Simulation summary

DFT-r2SCAN gives Ba3Ga2Sn2 (Immm) a d_NN(Ga–Ga) of 2.44 angstrom, a shortest Ga–Sn distance of 2.76 angstrom and a shortest Ba–Ga distance of 3.60 angstrom. DFT-r2SCAN predicts that RuIrZn6 (Pmm2) has a d_NN(Zn–Zn) of 2.57 angstrom, a shortest Ru–Zn distance of 2.60 angstrom and a shortest Ir–Zn distance of 2.61 angstrom.